{"compound": "α-quartz SiO2", "space_group": "P3221", "system": "Ir on Si's site, net spin 2 μB at charge -1 and 1 μB at charge -2", "method": "DFT-r2SCAN", "remark": "such values missed their lab check", "emission FWHM at 0 K for hole capture in charge state -2 [eV]": 0.55}